Computed values

DFT-HSE06 predicts that an added S atom (bonded to 3 Ga at 2.23 to 2.25 Å; 0.6 Å into the GaN from the interface at the N face (000-1) of GaN) at an N dangling bond (backed by three Ga) with S in place of the N (charge 0; 0.6 Å into the GaN from the interface at the N face (000-1) of GaN) in a stack of Al₂SiO₅/GaN(0001) (remark: one small model of the interface) has a q_S (IAO, ground state) of -0.14 e.